Calculations on antipolar orthorhombic (Pbca) HfO2 with N on 3.12% of the anion sites and compensating vacancies on 1.56% of the O sites (clamped to the polar phase's (001) plane at 0% biaxial strain, in its own lowest orientation, Hf32O61N2 cell) with r2SCAN+rVV10 yield a unit-cell volume per cation site of 33.17 Å³ and a mean biaxial stress (tension positive) of 1.6 GPa.
With GGA-PBEsol, we obtain for the band of the rock of CH3 bonded to Si (the highest in wavenumber of 3 such; 3 modes per cell) at the reacting site before the step O-SiMe3* + MoO2Cl2 → O-MoO2Cl* + SiMe3Cl (earlier: SiMe3(NMe2) binds at O-H and loses NMe2 as HNMe2) on (101)-oriented alpha-cristobalite SiO2 with 4.9 Q3 Si-OH surface sites per nm² (simulation cell of 1.6 nm²) (remark: such values missed their lab check in r2SCAN+rVV10) a mean harmonic wavenumber weighted by IR intensity of 830 cm⁻¹.
Calculations on the reaction Ta(CH3)3(NH2)Cl2* + H* → Ta(CH3)2(NH2)Cl2* + CH4* on N-terminated ε-TaN(10-11) with harmonic transition-state theory on rev-vdW-DF2 (remark: this method missed its lab check on barriers; a bond is so stretched that an adsorbate may be little more than its pieces; the barrier may be far too high, as the path may not begin at the reactant's lowest pose; the path may not begin at the reactant's pose; no saddle, as the path falls straight to the products) yield a log10(k_rev/s⁻¹) at 300 °C, per site at unit coverages of -11.0.
Calculations on B diffusion along the Σ7 (21-30)[0001] symmetric tilt grain boundary in hcp Ru with RPBE (remark: the same calculation in r2SCAN missed its lab check) yield an energy barrier for interstitial boron migration parallel to [0001] of 1.06 eV and an energy barrier for interstitial boron migration parallel to [4-510] of 2.12 eV.
Calculations on Pb-doped Si3Ge (P-4m2, 6.25% of Ge sites substituted, 7.5×10²⁰ cm⁻³) (ordered alloy, neutral dopants in a periodic supercell, undoped r2SCAN lattice parameters, without SOC) with HSE06 on r2SCAN geometries (remark: not checked against measurements) yield an electron–dopant scattering potential (rms matrix element × cell volume) for states 0.57 Å⁻¹ apart and 0.21 eV from the band edge of 16 eV Å³.
Calculations on N on O's site next to interstitial H in HfO2 in Pca21 (charge -1, spin 1/2, on the O site with 3 Hf at a mean 2.10 Å, about C1 symmetry, nucleus: Hf with 7 O at 2.07 to 2.39 Å, 3.21 Å from the atom with the most spin) with DD-PBE0 on HSE06 geometries (remark: hardly checked against measurements for such a metal; this charge is never the stable one; the electron may be partly the host's own; the orbital term is left out, and may be large; the isotropic part lacks core polarization) yield an A_iso(¹⁷⁷Hf) of -6.85 MHz and a ¹⁷⁷Hf anisotropic hyperfine parameter b (A∥ = a + 2b) of 5.76 MHz.
Calculations on the reaction Hf* + N2H4(g) → Hf(N2H4)* at a top Hf atom (originally bonded to 6 F; already out on the surface, 6.3 Å from its lattice site) on fluorinated monoclinic HfO2(-111), with 18.3 F per nm² (in a rebuilt form of the surface, 1.31 nm² cell) with rev-vdW-DF2//r2SCAN+rVV10 (remark: not checked against measurements; the surface has many rebuilt forms, and lower ones may exist; the surface is metastable, as it has a lower form) yield a ligand uptake energy (negative = exothermic) of -1.23 eV.
With PBEsol ΔSCF on r2SCAN+rVV10 geometries, we obtain for a Si atom (bonded to 2 H and 2 N, and to O of the surface) of intact adsorbed SiH2(NEt2)2 on hydroxylated monoclinic ZrO2(-111), with 4.5 bridging OH per nm² (coverage 0.75 per nm²) (remark: not checked against measurements; a bond of the surface opens) a shift in Si 2p3/2 binding energy from Si bonded to 2 H and 2 N in gas-phase SiH2(NEt2)2 of -0.44 eV.